scandium indium aluminum nitride (Sc2In2Al3N7) (Cm), uniaxial [010] strain of -2.4% / CHGNet 0.3.0+D3(BJ) (machine-learned potential) / elastic strain energy: 2.893 meV per atom / applied uniaxial stress (σ > 0 for tension): -4.593 GPa